The etch step (*O)3Si(OH) + H2O(g) + H2O(g) → (*O)2Si(OH)2 + *OH + H2O(g) (H2O breaking the Si-O back bond, with a second H2O as the proton's relay) on amorphous SiO2 with a surface OH concentration of 4.1 × 10¹⁴ cm⁻² (site with one Si atom initially bonded to four O atoms (1.59, 1.61, 1.64, 1.65 Å), 1.45 nm² surface cell) was studied in ωB97M-V//r2SCAN+rVV10 (remark: not checked against measurements; a better way to the gas may need less; one patch of a glass that a learned potential made; one site of one small amorphous model; the surface is metastable, as it has a lower form), where its desorption energy of the product molecule equals 0.69 eV.